| compound | system | functional | remark | result |
|---|---|---|---|---|
| bare (110)-oriented Mo | band of the antisymmetric C-H stretch of CH3 bonded to Si (2 modes per cell) at the reacting site before the step F* + SiMe3* → SiMe3F (earlier: SiMe3F dissociates at its bond to F), cell area 1.1 nm² | DFT-PBEsol | not checked against measurements | integrated IR absorption intensity per cell, polarised along the surface normal 2.3 km/mol |
| reaction ScCl$_2$(NiPr$_2$)(g) + e⁻ → ScCl(NiPr$_2$)⁻(g, rearranged) + Cl(g) | - | PBE0-D3(BJ)//ωB97X-D3(BJ) | not checked against measurements | thermochemical onset at 0 K 4.60 eV |